Q: What does PBEsol give for V$_{2}$PdNi$_{3}$ (space group P4/mmm, #123)?
A: The computed band gap is 0.00 eV.

Task: estimate the HSE06 result for Ba$_{2}$SrY$_{3}$Ag$_{3}$Sn$_{3}$ (space group Imm2, #44) (under biaxial strain of +1% in the (100) plane).
Answer: computed band gap 0.00 eV

Task: estimate the r²SCAN+D4 result for C$_{4}$H$_{10}$N$_{12}$O$_{8}$ (space group C2/c, #15) (under 1.5 GPa).
Answer: computed band gap 3.31 eV

Q: What does r²SCAN give for TiPt$_{5}$P (space group P4/mmm, #123) (under biaxial strain of +3% in the (001) plane)?
A: The computed band gap is 0.00 eV.

Q: What does PBEsol+SOC give for CrGeO$_{3}$ (space group Pmma, #51) (collinear AFM, moments changing sign from one (100) plane to the next)?
A: The computed band gap is 0.00 eV.

Experiment gives CuAlTe2 (chalcopyrite, I-42d) a band gap of 2.06 eV (300 K).
Task: estimate the HSE06 result for CuAlTe$_{2}$ (copper aluminum telluride) (space group R3m, #160) (remark: doubtful).
Answer: computed band gap 0.28 eV

Experimentally, unstrained CrSi2 (C40, P6222) has a band gap of 0.35 eV (single crystal).
Q: What does HSE06 give for C40 CrSi2 (space group P6222) (+1% uniaxial strain along [0001], other dimensions held)?
A: The computed band gap is 1.24 eV.

Task: estimate the HSE03 result for Pt$_{7}$NiGe$_{4}$ (space group C2/m, #12) (lattice fixed to that of Co$_{7}$NiGe$_{4}$).
Answer: computed band gap 0.00 eV

Q: What does vdW-DF2 give for Si9C7 (space group R3m) (at 2 GPa)?
A: The computed band gap is 0.00 eV.

When Ga0.6In0.4As (alloy, F-43m) is measured, the band gap is 0.9 eV (polycrystal, direct, n-type, extrapolated to 0 K, optical absorption).
Task: estimate the HSE06 result for In$_{2}$Ga$_{3}$As$_{5}$ (space group Imm2, #44) (ε$_{biax}$ = +3% in the (001) plane, all other strains zero).
Answer: computed band gap 0.33 eV

Q: What does rev-vdW-DF2 give for HfZr$_{2}$NbTe$_{8}$ (space group C2/m, #12)?
A: The computed band gap is 0.00 eV.

Q: What does r²SCAN give for Ga$_{3}$B$_{3}$As$_{4}$P$_{2}$ (space group P3m1, #156)?
A: The computed band gap is 0.35 eV.

Task: estimate the PBEsol result for Mo$_{2}$As$_{3}$ (space group C2/m, #12) (under biaxial strain of +0.8% in the (001) plane).
Answer: computed band gap 0.00 eV

Task: estimate the TPSS result for Mg$_{2}$FeH$_{6}$ (magnesium iron hexahydride) (space group Fm$\bar{3}$m, #225) ([110], [001] shear strain component = +2.25%).
Answer: computed band gap 2.09 eV

In the lab, PbCO3 (Pnma) shows a band gap of 4.4 eV.
Q: What does HSE06 give for PbCO$_{3}$ (lead carbonate) (space group Pmmn, #59)?
A: The computed band gap is 4.86 eV.

Q: What does HSE06 give for Ca$_{2}$CuF$_{8}$ (space group C2/m, #12) (under biaxial strain of +3% in the (010) plane)?
A: The computed band gap is 0.98 eV.